First-principles data

Mn3S4 (No. 227) (+1.2% biaxial strain in the (111) plane) was studied in PBE, where its volume equals 18.0 Å³ per atom. Within PBE+U, MnInCa3O6 (No. 15) is found to have a volume of 12.8 Å³ per atom. CdSnO2 (No. 6) was studied in MACE-MPA-0 (machine-learned potential), where its volume equals 17.4 Å³ per atom. Within CHGNet 0.3.0 (machine-learned potential), Al2Ga2Sb3As (No. 160) is found to have a volume of 27.9 Å³ per atom. Within PBEsol, Ge5Si9 (No. 160) (-4.5% biaxial strain in the (0001) plane) is found to have a volume of 19.5 Å³ per atom. Cd6S5Se (No. 164) was studied in PBEsol, where its volume equals 20.2 Å³ per atom. Pb2ZrTiO6 (P4mm) (at 2.5 GPa) was studied in PBEsol, where its volume equals 13.1 Å³ per atom. AlTiSm2O6 (No. 123) (at 4.5 GPa) was studied in MACE-MPA-0 (machine-learned potential), where its volume equals 11.0 Å³ per atom. Si3N2P2 (No. 11) was studied in PBEsol, where its volume equals 14.3 Å³ per atom. Ga5InP3Sb3 (No. 8) was studied in LDA, where its volume equals 24.4 Å³ per atom. Within PBE, Sn2STe (Pm) is found to have a volume of 30.3 Å³ per atom. Within rev-vdW-DF2, Li4Mg (C2/m) (-1.5% biaxial strain in the (001) plane) is found to have a volume of 20.1 Å³ per atom.